Computed values

We ran r²SCAN+D3(BJ)-ATM on neutral interstitial Sr ($\mathrm{Sr_{i}}$) in Sr$_{2}$MgAu$_{3}$Al$_{4}$ (No. 115) (30-atom simulation cell) and found that its density of states within about 0.4 eV of the Fermi energy is 0.403 states/eV per atom.
We ran r²SCAN+SOC on a neutral Ga-on-Zr antisite defect ($\mathrm{Ga_{Zr}}$) (site 1 of 2) in Zr$_{4}$GaSnN$_{2}$ (No. 187) (32-atom simulation cell) and found that its density of states within about 0.4 eV of the Fermi energy is 0.397 states/eV per atom.
We ran r²SCAN+SOC on substitutional Au on the Cu site ($\mathrm{Au_{Cu}}$) (next to 2 Cu and 10 Pd) in Pd$_{5}$Cu$_{3}$ (No. 65) (on 1 of 12 sublattice sites) and found that its density of states within about 0.4 eV of the Fermi energy is 0.876 states/eV per atom.
We ran PBEsol on neutral interstitial C ($\mathrm{C_{i}}$) in HfTa$_{2}$C$_{2}$ (No. 71) (35-atom simulation cell) and found that its density of states within about 0.4 eV of the Fermi energy is 0.325 states/eV per atom.
We ran r²SCAN+rVV10 on Pd substituting for Au (4-fold site) in BaAu2GaSi (Cmme) (1 in 12) and found that its density of states within about 0.4 eV of the Fermi energy is 0.478 states/eV per atom.
We ran HISS on substitutional Ni on the Ru site ($\mathrm{Ni_{Ru}}$) in Mg$_{3}$Ru$_{2}$Ga$_{3}$ (No. 189) (on 1 of 6 sublattice sites) and found that its density of states within about 0.4 eV of the Fermi energy is 0.335 states/eV per atom.
When Mo substituting for Ta in TaPt9Cu2 (P4/mmm) (1 in 4) is calculated with PBEsol, the density of states within about 0.4 eV of the Fermi energy is 0.885 states/eV per atom.
We ran MS-B86bl on NbCoAl$_{5}$ (No. 123) and found that its density of states within about 0.4 eV of the Fermi energy is 0.487 states/eV per atom.
When Ba$_{3}$CaIr$_{2}$O$_{9}$ (No. 164) is calculated with HISS, the density of states within about 0.4 eV of the Fermi energy is 0.013 states/eV per atom and the largest atomic spin magnetic moment is 1.062 μ_B.
We ran PBEsol on substitutional In on the Zn site ($\mathrm{In_{Zn}}$) in LaAuZnAs$_{2}$ (No. 156) (on 1 of 9 sublattice sites) (remark: doubtful) and found that its density of states within about 0.4 eV of the Fermi energy is 0.189 states/eV per atom.
We ran PBEsol on a neutral vacant Y site ($\mathrm{Va_{Y}}$) in Y$_{2}$PdGe$_{2}$ (No. 127) (30-atom simulation cell) and found that its density of states within about 0.4 eV of the Fermi energy is 0.568 states/eV per atom.
When a neutral vacant Y site ($\mathrm{Va_{Y}}$) in Y$_{2}$IrRh$_{3}$Ge$_{4}$ (No. 115) (30-atom simulation cell) is calculated with r²SCAN, the density of states within about 0.4 eV of the Fermi energy is 0.414 states/eV per atom.
We ran MS-B86bl on Hf$_{3}$NbAl$_{2}$ (No. 164) and found that its density of states within about 0.4 eV of the Fermi energy is 0.786 states/eV per atom.
We ran r²SCAN+D3(BJ)-ATM on substitutional O on the N site ($\mathrm{O_{N}}$) (site 3 of 3) in Ti$_{5}$NbC$_{3}$N$_{3}$ (No. 156) (on 1 of 12 sublattice sites) and found that its density of states within about 0.4 eV of the Fermi energy is 0.325 states/eV per atom.
When a neutral Pt vacancy in YPtPdIn (P-3m1) (32-atom cell) is calculated with r²SCAN, the density of states within about 0.4 eV of the Fermi energy is 0.515 states/eV per atom.
When substitutional Ag on the Ni site ($\mathrm{Ag_{Ni}}$) in Y$_{12}$Ni$_{6}$Sn (No. 204) (on 1 of 12 sublattice sites) is calculated with HSE06, the density of states within about 0.4 eV of the Fermi energy is 0.632 states/eV per atom.
When Y$_{8}$SbAs$_{3}$Te$_{4}$ (No. 166) is calculated with r²SCAN, the density of states within about 0.4 eV of the Fermi energy is 0.363 states/eV per atom.
We ran HSE06 on a neutral Al-on-Co antisite defect ($\mathrm{Al_{Co}}$) in CoAl$_{3}$ (No. 194) (32-atom simulation cell) and found that its density of states within about 0.4 eV of the Fermi energy is 0.243 states/eV per atom.
We ran HSE06 on Co substituting for Fe in Fe3GaSi2 (P6/mmm) (11.1% Co) and found that its density of states within about 0.4 eV of the Fermi energy is 0.239 states/eV per atom, its spin polarisation in the vicinity of the Fermi level is -25.74 %, its total magnetic moment per cell is 17.78 μ_B and its largest atomic spin magnetic moment is 2.419 μ_B.
When a neutral vacant Rh site ($\mathrm{Va_{Rh}}$) in Mg$_{4}$RhGa (No. 140) (24-atom simulation cell) is calculated with r²SCAN, the density of states within about 0.4 eV of the Fermi energy is 0.365 states/eV per atom.
When W substituting for Mo in C15 ZrMo2 (Fd-3m) (6.25% W) is calculated with PBEsol, the density of states within about 0.4 eV of the Fermi energy is 0.617 states/eV per atom.
When HfTiV10 (C2/m) is calculated with AM05, the density of states within about 0.4 eV of the Fermi energy is 1.606 states/eV per atom.
We ran v2-sregTM on a neutral vacant Ta site ($\mathrm{Va_{Ta}}$) in Ta$_{2}$Nb$_{2}$Mn (No. 139) (25-atom simulation cell) and found that its density of states within about 0.4 eV of the Fermi energy is 1.030 states/eV per atom.
When substitutional Bi on the Mg site ($\mathrm{Bi_{Mg}}$) (11-fold site) in β′-Mg$_{9}$Si$_{5}$ (on 1 of 18 sublattice sites) is calculated with r²SCAN, the density of states within about 0.4 eV of the Fermi energy is 0.154 states/eV per atom.